Simulation summary

| Crystal | Symmetry | Case | Theory | Remark | Result |
|---|---|---|---|---|---|
| hexagonal lanthanum(III) oxide | - | V_O-Zr_La complex, minimum-energy configuration at every charge state | HSE | not checked against measurements | (3+/2+) thermodynamic transition level above the valence band edge 3.99 eV |
| wurtzite ZnO | P63mc | vanadium (V, which isn't a vacancy) on Zn's site, net spin 1 μB at charge +2 and 2 μB at charge +1 | r²SCAN | this method missed its lab check | (2+/+) thermodynamic transition level above the valence band edge 0.81 eV; (2+/+) thermodynamic transition level below the conduction band edge 0.44 eV |